RuAl (110) in contact with KBr (001) (rock salt structure) by r2SCAN+rVV10 -> equilibrium interface separation deq 2.93 Å
Rh (111) in contact with PbF2 (110) (fluorite structure) by r2SCAN+rVV10 -> equilibrium interface separation deq 2.26 Å